Computed values

Compound; Space group; System; Theory; Strain along the (001) plane normal [%]
tetragonal Mn-Ir-Pt compound MnIrPt6; I4/mmm, No. 139; -1.2% biaxial strain in the (001) plane; DFT-r2SCAN; 1.420
tetragonal Eu-Ni-Sn compound EuNiSn3; I4mm, No. 107; +0.8% biaxial strain in the (001) plane; DFT-PBEsol; -0.751
D022 NbNi3; -; -1.5% biaxial strain in the (001) plane; DFT-r2SCAN; 1.562
MgSn5O6; P4mm; -1% biaxial strain in the (001) plane; r2SCAN+D3(BJ); 0.908
tetragonal Ti-Ta-Sn compound Ti2TaSn; P42/mmc, No. 131; -1% biaxial strain in the (001) plane; DFT-r2SCAN; 0.701
tetragonal NaHg2GaS4 (sodium mercury gallium sulfide); I-42m, No. 121; +1.5% biaxial strain in the (001) plane; DFT-HSE06; -2.583
tetragonal YAlO2S; P4mm, No. 99; -1.2% biaxial strain in the (001) plane; DFT-HSE06; 0.820
tetragonal ditantalum boride (Ta2B); I4/mcm, No. 140; +1.5% biaxial strain in the (001) plane; DFT-r2SCAN; -1.043
PdNi2In; P4/mmm; +1% biaxial strain in the (001) plane; DFT-r2SCAN; -1.432
UAsTe; P4/nmm; +4.5% biaxial strain in the (001) plane; DFT-PBEsol; -5.072
tetragonal Ce3Ni2B2N3; I4/mmm, No. 139; -0.5% biaxial strain in the (001) plane; DFT-r2SCAN; 0.324
FePt6Ni; P4/mmm; +2% biaxial strain in the (001) plane; DFT-PBEsol; -2.365